Simulation summary

compound & symmetry & case & functional & remark & result \\
\hline
InGaZnO4 & P2/m & N at the O position (N_O), ordered cation arrangement, at the O site with 2 Ga and 2 Zn nearest neighbours, mean distance 1.99 Å, net magnetization 1 μB in charge state +2 and 2 μB in charge state +1, metastable structure in charge state +1 & HISS & one charge is never the lowest (negative U); from an extrapolated curve; such barriers missed their lab check, and real ones can be far lower & classical activation energy for electron capture at charge +2, from the CC diagram 0.15 eV; Eb (Marcus), electron capture, q = +2 0.17 eV; Eb (Marcus), hole capture, q = +1 1.72 eV \\
wurtzite GaN & P63mc & F–vacancy complex (F_N–V_Ga), net spin moment: 1 μB for charge 0, 0 μB for charge -1 & DD-r²SCAN & from an extrapolated curve; such barriers missed their lab check, and real ones can be far lower & classical hole capture barrier at charge -1 from the configuration coordinate diagram 0.83 eV \\
monoclinic HfO2 & - & N–H complex (N_O–H_i), O site type: 3 × Hf at mean 2.08 Å, spin polarization 1 μB at q = +3 and 0 μB at q = +2, metastable minimum used for q = +2 & HISS & one charge is never the lowest (negative U); it has rearranged away from the named sites; the pair isn't bound at some charges; the host also self-traps holes; such barriers missed their lab check, and real ones can be far lower & classical hole capture barrier at charge +2 from the configuration coordinate diagram 0.09 eV; Eb (Marcus), hole capture, q = +2 0.17 eV \\
beta-Si3N4 & P63/m & B on Si's site next to interstitial H, net spin 1 μB at charge -1 and 0 μB at charge -2, in a metastable form at charge -2 & DD-r²SCAN & one charge is never the lowest (negative U); it has rearranged away from the named sites; the pair isn't bound at some charges; one vibration describes it poorly; such barriers missed their lab check, and real ones can be far lower & classical activation energy for electron capture at charge -1, from the CC diagram 1.16 eV; Eb (Marcus), electron capture, q = -1 0.13 eV; Eb (Marcus), hole capture, q = -2 0.45 eV \\
zincblende SiGe & F-43m & vacancy on the Si sublattice (V_Si), chemically ordered alloy, total spin moment of 2 μ_B in the 0 charge state and 3 μ_B in the -1 charge state, with the 0 state in a metastable geometry & HISS & the spin is unsure; such barriers missed their lab check, and real ones can be far lower & classical activation energy for electron capture at charge 0, from the CC diagram 1.27 eV; Eb (Marcus), electron capture, q = 0 0.96 eV; Eb (Marcus), hole capture, q = -1 0.33 eV \\
monoclinic ZrO2 & P21/c & Os at the Zr position (Os_Zr), net spin moment: 2 μB for charge +2, 3 μB for charge +1 & DD-r²SCAN & a lower electronic state was found; the carrier changes its orbital on the way; from an extrapolated curve; such barriers missed their lab check, and real ones can be far lower & classical activation energy for electron capture at charge +2, from the CC diagram 2.00 eV \\
wurtzite ZnO & P63mc & vacancy on the O sublattice (V_O), net spin moment: 1 μB for charge +1, 0 μB for charge 0 & HSE06 & one charge is never the lowest (negative U); from an extrapolated curve; such barriers missed their lab check, and real ones can be far lower & classical activation energy for electron capture at charge +1, from the CC diagram 0.00 eV \\
diamond-cubic Ge & - & Au on a lattice site (Au_Ge), net spin moment: 1 μB for charge 0, 0 μB for charge -1 & HSE06 & the spin is unsure; from an extrapolated curve; such barriers missed their lab check, and real ones can be far lower & classical activation energy for electron capture at charge 0, from the CC diagram 0.38 eV \\
HfZrO4 & Pc & vacancy on the O sublattice (V_O), O site, 2 Hf + 2 Zr neighbours at a mean 2.19 Å, net moment 1 μB at charge -1 and 0 μB at charge -2 & DD-r²SCAN & such barriers missed their lab check, and real ones can be far lower & classical activation energy for electron capture at charge -1, from the CC diagram 0.00 eV; Eb (Marcus), electron capture, q = -1 0.01 eV \\
hexagonal La2O3 & - & Mn at the La position (Mn_La), total magnetic moment 3 μB for q = +1 and 4 μB for q = 0, metastable configuration at q = 0 & r²SCAN & one charge is never the lowest (negative U); from an extrapolated curve; such barriers missed their lab check, and real ones can be far lower & classical activation energy for electron capture at charge +1, from the CC diagram 0.33 eV \\
α-Al2O3 & R-3c & Ga at the Al position (Ga_Al), net spin moment: 1 μB for charge +1, 0 μB for charge 0 & DD-r²SCAN & from an extrapolated curve; such barriers missed their lab check, and real ones can be far lower & classical hole capture barrier at charge 0 from the configuration coordinate diagram 0.03 eV; Eb (Marcus), hole capture, q = 0 0.04 eV \\
bixbyite In2O3 & Ia-3 & Fe on In's site, on the In site with 6 O neighbours at a mean 2.18 Å, net spin 3 μB at charge +2 and 4 μB at charge +1, in a metastable form at charge +1 & DD-r²SCAN & from an extrapolated curve; such barriers missed their lab check, and real ones can be far lower & classical activation energy for electron capture at charge +2, from the CC diagram 1.01 eV \\
4H-SiC & P63mc & interstitial Fe, net spin 2 μB at charge +2 and 3 μB at charge +1, in a metastable form at charge +2 & DD-r²SCAN & a lower electronic state was found; such barriers missed their lab check, and real ones can be far lower & classical hole capture barrier at charge +1 from the configuration coordinate diagram 0.00 eV; Eb (Marcus), hole capture, q = +1 0.00 eV \\
diamond cubic Si & Fd-3m & Pd on a lattice site (Pd_Si), net spin moment: 0 μB for charge 0, 1 μB for charge -1 & HSE06 & the spin is unsure; the carrier changes its orbital on the way; from an extrapolated curve; such barriers missed their lab check, and real ones can be far lower & classical activation energy for electron capture at charge 0, from the CC diagram 0.02 eV \\
hafnon (HfSiO4) & - & vacancy on the Si sublattice (V_Si), total magnetic moment 1 μB for q = -1 and 2 μB for q = -2, metastable configuration at q = -2 & HISS & one charge is never the lowest (negative U); a lower electronic state was found; such barriers missed their lab check, and real ones can be far lower & classical activation energy for electron capture at charge -1, from the CC diagram 0.02 eV; Eb (Marcus), electron capture, q = -1 0.01 eV \\
β-Ga2O3 & C2/m & Cu on Ga's site, on the Ga site with 6 O neighbours at a mean 2.00 Å, net spin 2 μB at charge 0 and 1 μB at charge -1 & HSE06 & the host also self-traps holes; such barriers missed their lab check, and real ones can be far lower & classical hole capture barrier at charge -1 from the configuration coordinate diagram 0.39 eV; Eb (Marcus), hole capture, q = -1 0.31 eV \\